- Ga5O7(OH) (P63mc), holes: r²SCAN+SOC thermopower at 900 K for a doping level of 1e+18 cm⁻³ 849 μV/K, thermopower at 900 K for a doping level of 1e+19 cm⁻³ 651 μV/K, thermopower at 900 K for a doping level of 1e+20 cm⁻³ 453 μV/K, thermopower at 900 K for a doping level of 1e+21 cm⁻³ 256 μV/K
- lead-tin yellow type I (Pb2SnO4) (P42/mbc): r²SCAN F_vib(50 K) 52 meV atom⁻¹, F_vib(100 K) 48 meV atom⁻¹, F_vib(200 K) 33 meV atom⁻¹, F_vib(298 K) 9 meV atom⁻¹, F_vib(600 K) -104 meV atom⁻¹, F_vib(1000 K) -310 meV atom⁻¹